{"formula": "TiIr0.75Zn2.25", "sg": "Pm-3m", "case": "random alloy", "xc": "r2SCAN", "mean sizes of spin moments in atomic spheres (Ti) [μB]": 0.24}
{"formula": "Ni0.75Mg0.25WO4", "sg": "P2/c", "case": "random alloy", "xc": "r2SCAN+U", "mean sizes of spin moments in atomic spheres (Ni) [μB]": 1.71}
{"formula": "V0.65Ti0.35O2", "sg": "Pnma", "case": "random alloy", "xc": "r2SCAN+U", "mean sizes of spin moments in atomic spheres (V) [μB]": 0.79}
{"formula": "GdGa0.875Sc0.125O3", "sg": "Pnma", "case": "random-alloy phase", "xc": "r2SCAN", "mean sizes of spin moments in atomic spheres (Gd) [μB]": 6.86}
{"formula": "(La0.75Gd0.25)2O3", "sg": "Ia-3", "case": "random-alloy phase", "xc": "r2SCAN", "mean sizes of spin moments in atomic spheres (Gd) [μB]": 6.86}
{"formula": "Ba0.969Ru0.031O", "sg": "Fm-3m", "case": "random-alloy phase", "xc": "r2SCAN", "mean sizes of spin moments in atomic spheres (Ru) [μB]": 1.28}
{"formula": "Sc2.25Zr0.75Fe2Si3", "sg": "Cmcm", "case": "random-alloy phase", "xc": "r2SCAN", "mean sizes of spin moments in atomic spheres (Zr) [μB]": 0.06, "mean sizes of spin moments in atomic spheres (Fe) [μB]": 1.78}
{"formula": "MnAl0.75Mg0.25Ge", "sg": "P4/nmm", "case": "random-alloy phase", "xc": "r2SCAN", "mean sizes of spin moments in atomic spheres (Mn) [μB]": 2.43, "mean sizes of spin moments in atomic spheres (Al) [μB]": 0.06, "mean sizes of spin moments in atomic spheres (Ge) [μB]": 0.11}
{"formula": "Cd0.75Fe0.25Se", "sg": "P63mc", "case": "random alloy", "xc": "r2SCAN+rVV10", "mean sizes of spin moments in atomic spheres (Fe) [μB]": 3.34}
{"formula": "CaCu3MnTi3O12", "sg": "Im-3", "case": "random alloy", "xc": "r2SCAN+U", "mean sizes of spin moments in atomic spheres (Cu) [μB]": 0.65, "mean sizes of spin moments in atomic spheres (Mn) [μB]": 2.57, "mean sizes of spin moments in atomic spheres (O) [μB]": 0.07}
{"formula": "Si0.933Nb0.067C", "sg": "F-43m", "case": "random-alloy phase", "xc": "r2SCAN", "mean sizes of spin moments in atomic spheres (Nb) [μB]": 0.34}
{"formula": "ZrFeSi0.75P0.25", "sg": "Pnma", "case": "random alloy", "xc": "r2SCAN", "mean sizes of spin moments in atomic spheres (Fe) [μB]": 2.37}
{"formula": "In2V0.25Ti0.75O5", "sg": "Pnma", "case": "random-alloy phase", "xc": "r2SCAN+U", "mean sizes of spin moments in atomic spheres (V) [μB]": 0.74}
{"formula": "La0.125Y0.875VO3", "sg": "Pnma", "case": "random-alloy phase", "xc": "r2SCAN+U", "mean sizes of spin moments in atomic spheres (V) [μB]": 1.52}
{"formula": "(Bi0.9585Cr0.0415)2S3", "sg": "P1", "case": "random-alloy phase", "xc": "r2SCAN+rVV10", "remark": "The cell didn't keep the structure that is given, since its atoms moved up to 1.2 Å from their sites, so its values are those of a distorted form", "mean sizes of spin moments in atomic spheres (Cr) [μB]": 2.76}
{"formula": "YTi0.625V0.375O3", "sg": "Pnma", "case": "random-alloy phase", "xc": "r2SCAN+U", "mean sizes of spin moments in atomic spheres (Ti) [μB]": 0.35, "mean sizes of spin moments in atomic spheres (V) [μB]": 2.04}